Simulation summary

Co6ZrSiGe5 (No. 187), +1.5% uniaxial strain along [1-100], other dimensions held | DFT-PBEsol | mean distance to the nearest neighbour: 2.408 Å | shortest distance from Zr to its first shell of neighbours: 2.611 Å | longest distance from Zr to its first shell of neighbours: 3.179 Å
Sr2RuTiO6 (No. 123), +1.6% biaxial strain in the (001) plane, other dimensions held | DFT-PBE | mean distance to the nearest neighbour: 2.142 Å | shortest distance from Sr to its first shell of neighbours: 2.789 Å | longest distance from Sr to its first shell of neighbours: 2.846 Å
ordered RbTa0.5Nb0.5O3 (No. 123), +5.4% shear strain between [110] and [001] | DFT-PBE | mean distance to the nearest neighbour: 2.191 Å | shortest distance from Rb to its first shell of neighbours: 2.817 Å | longest distance from Rb to its first shell of neighbours: 2.939 Å
NbSbBr (R3m), on the lattice of NbSbCl | PBE+D3(BJ) | mean distance to the nearest neighbour: 2.728 Å | mean distance from the Br site to its 3 nearest neighbours: 2.617 Å